Calculations on antisite In on the P sublattice in InP (charge +1, spin 3/2, about Td symmetry, nucleus: In with 4 In at 2.84 to 2.85 Å, part of the defect and with the most spin) with r²SCAN on HSE06 geometries (remark: the isotropic part lacks core polarization; in a test radical the isotropic part was over 25% off the all-electron value) yield an isotropic ¹¹⁵In hyperfine coupling a of -271 MHz and an axial ¹¹⁵In hyperfine coupling b (A∥ = a + 2b) of 0.00 MHz.
Calculations on an O interstitial neighboring Sn incorporated on the In sublattice in bixbyite In2O3 (charge 0, spin 1/2, on the In site with 6 O at a mean 2.19 Å, about C1 symmetry, nucleus: In with 6 O at 2.13 to 2.31 Å, 3.17 Å from the atom with the most spin) with DD-PBE0 on HSE06 geometries (remark: this charge is never the stable one; the isotropic part lacks core polarization) yield an isotropic ¹¹⁵In hyperfine coupling a of -53.6 MHz and an axial ¹¹⁵In hyperfine coupling b (A∥ = a + 2b) of -1.18 MHz.